## tetragonal Pt8SiGe3 [No. 123]
PET-OMAD-S (machine-learned potential) results
remark: doubtful
ΔH_mix relative to Pt2Si (I4/mmm) and Pt2Ge (I4/mmm): 3.777 meV atom⁻¹